DFT results

Formula; Symmetry; Case; Theory; Remark; Result; observed
Cr₅Te₈; C2/m; (001) in-plane biaxial strain of +2%, no out-of-plane cell relaxation; PBE; -; "density of states within about 0.4 eV of the Fermi level 0.336 states/eV per atom; spin polarisation near the Fermi level 18.12 %; largest spin moment on one atom 3.369 μB"; -
Mg3SeTe2; P3m1; +1% biaxial strain in the (0001) plane, other dimensions held; PBEsol; -; "energy relative to the unstrained cell 1.639 meV/atom; mean in-plane stress, positive in tension 0.864 GPa"; -
GeSe; -; sheet, -1% uniaxial strain in its plane, at right angles to a shortest lattice vector; PBE; -; electron affinity 3.3 eV; -
GaN (gallium nitride); -; -; HSE06@PBE; -; calculated band gap 3.2 eV; band gap 3.4 eV (hexagonal)
ordered Si₁.₅Ge₀.₅C; Cc; (001) in-plane biaxial strain of +2.4%, no out-of-plane cell relaxation; PW91; -; calculated band gap 0.3 eV; -
NiCu3; Cmmm; at 3 GPa; SCAN; -; "density of states within about 0.2 eV of the Fermi level 0.479 states/eV per atom; mean Fermi velocity 5.813 10⁵ m/s"; -
As2O5; Fdd2; +2.4% biaxial strain in the (100) plane; PBEsol; -; mean electron mass 0.46 m_e; -
Gd₂In₂LiZn; P6̄m2; -; PET-OMat-S (machine-learned potential); -; volume 24 Å³/atom; -
C₂Ge₂PbSi₃; Cm; -; LDA; -; volume 18 Å³/atom; -
cubic CsPbBr3; Pm-3m; -0.8% uniaxial strain along [111]; PBE+D3(BJ); without LO-TO splitting; top optical phonon 94 cm-1; -
ordered Ti₀.₅Hf₀.₅C; P4/mmm; -; r²SCAN; -; volume 11 Å³/atom; -
CuGaOSe; R3m; -; MACE-MPA-0 (machine-learned potential); without LO-TO splitting; top optical phonon 301 cm-1; -
Cu2Co3Ni3; R-3m; -; PET-OMat-S (machine-learned potential); -; lowest optical phonon at the zone centre (negative if imaginary) 94.28 cm⁻¹; -
N₄Nb₂TaV; R3m; -; revPBE; -; volume 10 Å³/atom; -
AlAsGa₂P₂; P3m1; -; PBEsol; -; calculated band gap 1.2 eV; -
Tl2VI6O18; P-1; -; PBE+U; -; net moment 0.0 μB/atom; -
CdZnSeTe; R3m; -; revPBE+D3(BJ); without LO-TO splitting; top optical phonon 213 cm-1; -
GaIn₂O₆Sc; R3; -; PBE; -; bulk modulus 164 GPa; -
Mg₂O₃Zn; I4/mmm; +3% shear, axes [001] and [110]; LDA; -; "energy relative to the unstrained cell 3.363 meV/atom; shear stress 3.846 GPa"; -
K₃MoF₆ (potassium hexafluoromolybdate(III)); Fm3̄m; external pressure of 15 GPa; LDA; -; net moment 0.3 μB/atom; -
GaAl2As3; Imm2; -3.6% uniaxial strain along [100], other dimensions held; mBJ; doubtful; mean electron mass 0.35 m_e; -
Pd3Te; Fm-3m; -; LDA; -; volume 16 Å³/atom; -
elpasolite F₆FeK₂Na; -; using the Rb₂NaFeF₆ cell parameters; PBEsol; -; net moment 0.5 μB/atom; -
HfMo₂N₃; P6₃/mmc; -; PBEsol; -; density of states within about 0.4 eV of the Fermi level 0.331 states/eV per atom; -
CsCl-type CoFe; -; -; AM05; doubtful: it includes the strain energy of another functional's geometry; energy of formation 0.0 eV/atom; -
CuGaSe₂ (copper gallium diselenide); Pmn2₁; -; r²SCAN; -; density of states within about 0.2 eV of the Fermi level 0.021 states/eV per atom; -
AlB₅N₆; P6̄m2; -; r2SCAN+D3(BJ); -; calculated smallest direct gap 3.212 eV; -
cubic europium titanate; -; external pressure of 6 GPa; PBEsol; -; calculated band gap 0.0 eV; -
Fe2IrPtNi4; Pmm2; -; optB88-vdW; -; "density of states within about 0.2 eV of the Fermi level 1.012 states/eV per atom; spin polarisation near the Fermi level -21.19 %; largest spin moment on one atom 2.917 μB"; -
rock-salt CsF; Fm-3m; -; LDA; -; mean electron mass 0.39 m_e; -
Cu₂InO₄Sc; C2/m; ε_[001] = -1.5%, uniaxial; PBEsol; doubtful; hole mass (harmonic mean over directions) 2.951 m_e; -
N₂TaV; P6̄m2; -; PET-OMat-S (machine-learned potential); -; volume 10 Å³/atom; -